r²SCAN predicts that 24R-silicon carbide (No. 160) has a one-dimensional r.m.s. amplitude of vibration of silicon atoms at 0 K of 0.039 angstrom and a one-dimensional r.m.s. amplitude of vibration of carbon atoms at 0 K of 0.047 angstrom.

r²SCAN+rVV10 predicts that BeGeSb2 (No. 122) has a one-dimensional r.m.s. amplitude of vibration of beryllium atoms at 0 K of 0.069 angstrom, a one-dimensional r.m.s. amplitude of vibration of germanium atoms at 0 K of 0.041 angstrom and a one-dimensional r.m.s. amplitude of vibration of antimony atoms at 0 K of 0.038 angstrom.

r²SCAN+U predicts that Gd2W2O7 (I41/a) has a one-dimensional r.m.s. amplitude of vibration of gadolinium atoms at 0 K of 0.033 angstrom, a one-dimensional r.m.s. amplitude of vibration of tungsten atoms at 0 K of 0.026 angstrom and a one-dimensional r.m.s. amplitude of vibration of oxygen atoms at 0 K of 0.055 angstrom.

r²SCAN gives LaAlSi2 (P-3m1) a one-dimensional r.m.s. amplitude of vibration of lanthanum atoms at 0 K of 0.035 angstrom, a one-dimensional r.m.s. amplitude of vibration of aluminum atoms at 0 K of 0.054 angstrom and a one-dimensional r.m.s. amplitude of vibration of silicon atoms at 0 K of 0.052 angstrom.